First-principles data

When the (100) facet of NbMoN (P4/nmm) (slab thickness = 12.3 Å) is calculated with optB88-vdW (remark: doubtful: it includes the strain energy of another functional's geometry), the γ_surf is 3.3 J m⁻².
We ran rigid-ion Morse (force field) on the (001) facet of lithia (P42/mnm) (slab thickness = 13.8 Å) and found that its γ_surf is 1.0 J m⁻².
We ran PBEsol on the (11-20) facet of Ag4CuIn3 (P3m1) (slab thickness = 6.1 Å) and found that its γ_surf is 0.7 J m⁻².
When the (110) facet of Ti5Mo (P-1) (slab thickness = 10.5 Å) is calculated with EAM (force field), the γ_surf is 1.6 J m⁻².
When the (110) facet of Sc3Pd2 (P4/mmm) (slab thickness = 4.6 Å) is calculated with SevenNet-0 (machine-learned potential), the γ_surf is 1.0 J m⁻².
When the (100) facet of MgRu2Sn2 (P4/mbm) (slab thickness = 7.4 Å) is calculated with r2SCAN+SOC (remark: doubtful: it includes the strain energy of another functional's geometry), the γ_surf is 1.9 J m⁻².
When the (010) surface of Pb5S2SeTe2 (Imm2) (12.4 Å film) is calculated with PBEsol, the γ_surf is 0.2 J m⁻².
When the (0001) facet of Pd3Cu (P63/mmc) (slab thickness = 8.9 Å) is calculated with MEAM (force field), the γ_surf is 1.3 J m⁻².
When the (101) facet of Mg4SnSb (P4/mmm) (slab thickness = 11.8 Å) is calculated with PET-OMat-S (machine-learned potential), the γ_surf is 0.4 J m⁻².
We ran MACE-MPA-0 (machine-learned potential) on the (100) facet of SrAgZnSi2 (I-4m2) (slab thickness = 6.4 Å) and found that its γ_surf is 0.9 J m⁻².
We ran PBEsol on the (001) facet of Pd3AuCu (C2/c) (slab thickness = 8.9 Å) and found that its γ_surf is 1.5 J m⁻².
When the (110) facet of ZrRuNiIn (F-43m) (slab thickness = 6.7 Å) is calculated with HSE12s (remark: doubtful: it includes the strain energy of another functional's geometry), the γ_surf is 1.7 J m⁻².
When the (100) facet of LaRuGe3 (I4mm) (slab thickness = 4.4 Å) is calculated with SG4 (remark: doubtful: it includes the strain energy of another functional's geometry), the γ_surf is 1.4 J m⁻².
When the (11-20) facet of In2AuCoSb2 (R-3m) (slab thickness = 8.9 Å) is calculated with r2SCAN+rVV10, the γ_surf is 0.9 J m⁻².
When the (010) surface of CdHg2S2Se (Cmc21) (3.6 Å film) is calculated with PBEsol, the γ_surf is 0.2 J m⁻².
We ran r2SCAN on the (100) surface of W2Co (I4/mcm) (11.8 Å film) and found that its γ_surf is 3.7 J m⁻².
We ran r2SCAN+SOC on the (010) facet of SrAu3Sn3 (Pmmn) (slab thickness = 11.2 Å) (remark: doubtful: it includes the strain energy of another functional's geometry) and found that its γ_surf is 0.7 J m⁻².
When the (10-10) facet of CoAg (P-3m1) (slab thickness = 7.0 Å) is calculated with MACE-MPA-0 (machine-learned potential), the γ_surf is 0.9 J m⁻².
We ran PBEsol on the (101) facet of SrCuAsF (P4/nmm) (slab thickness = 11.0 Å) and found that its γ_surf is 0.8 J m⁻².
When the (11-20) facet of BaMnWO6 (P312) (slab thickness = 5.1 Å) is calculated with HSE06, the γ_surf is 0.6 J m⁻².
When the (0001) facet of hexagonal UPt3 (slab thickness = 9.9 Å) is calculated with PBEsol, the γ_surf is 1.5 J m⁻².
We ran vdW-DF2 on the (100) surface of Cd5SSe4 (I-4) (9.5 Å film) (remark: doubtful: it includes the strain energy of another functional's geometry) and found that its γ_surf is 0.6 J m⁻².
We ran PBEsol on the (0001) facet of Pt8Ag (P-31m) (slab thickness = 6.8 Å) and found that its γ_surf is 1.8 J m⁻².
We ran MACE-MPA-0 (machine-learned potential) on the (001) facet of V10Mn (C2/m) (slab thickness = 14.6 Å) and found that its γ_surf is 2.9 J m⁻².